- Np3PN6 (Cmc21, orthorhombic): r²SCAN hole mass (along b) 5.7 m_e, hole mass (along c) 5.8 m_e, hole mass (along a) 7.0 m_e
- Na3LiBi2O6 (C2/m, monoclinic): r2SCAN shifted to the HSE06 gap refractive index at 589 nm (along a) 1.31, refractive index at 589 nm (along b) 1.89, refractive index at 589 nm (perpendicular to the ab plane) 1.98
- CsBaP3 (C2/m, monoclinic): HSE calculated band gap 1.29 eV
- Cs2Ag2ZrS4 (C222, orthorhombic): r2SCAN+rVV10 distance to the next valence band 0.14 eV
- MnTa2(P2O7)3 (P21/c, monoclinic): r2SCAN+U nearest neighbours (P–O) 1.47 Å, nearest neighbours (Ta–O) 1.95 Å, nearest neighbours (Mn–O) 2.12 Å
- CuNiI4 (C2, monoclinic): r2SCAN+U+rVV10 energy of formation -0.14 eV/atom
- CaIrO3 (R-3), 193Ir Mössbauer spectrum: r²SCAN isomer shift against Ir metal (Ir) -1.05 mm/s
- Fr4PoSe (P4/mmm, tetragonal): r2SCAN shifted to the HSE06 gap+SOC calculated onset above band gap 0.33 eV, onset of direct absorption at 10 per μm 2.73 eV, direct absorption at 589 nm 2.2 per μm, efficiency of an ideal solar cell 0.5 μm thick by direct absorption 23.2 %
- Ca2PaPuN4 (P2/m, monoclinic): r²SCAN states at the Fermi level 0.091 per eV per atom
- BaAg2In3 (Cmcm, orthorhombic): r²SCAN mean Bader basin volume (Ba) 30.8 Å³, mean Bader basin volume (Ag) 22.8 Å³, mean Bader basin volume (In) 26.9 Å³
- HfZr2Ga2 (P4/mbm, tetragonal): r²SCAN volume 19.7 Å³/atom
- Ce3Pt3Bi4 (I-43d, cubic): r2SCAN+rVV10 sizes of spin moments (with spin-orbit coupling, Ce) 0.78 μB